1. cubic InRuLa₃ in Pm3̄m: r2SCAN volume 32.5 Å³ per atom
2. triclinic NbSiCl₈ in P1̄: r2SCAN+rVV10 formation energy -1.55 eV per atom
3. monoclinic K₄As₂O₇Br₂ in C2: HSE06 theoretical band gap 3.15 eV
4. monoclinic thallium cadmium triiodide in Cc: HSE06 under pressure (with r2SCAN's cells and pressures) HSE06 gap's slope with the logarithm of the volume 4.00 eV, least direct HSE06 gap's slope with the logarithm of the volume 4.00 eV